DFT results

* MgYSn2 (space group #123): PBEsol (remark: without LO-TO splitting) ω_max(Γ) 211 cm-1
* TaCuSn (space group #194): LDA (remark: without LO-TO splitting) ω_max(Γ) 221 cm-1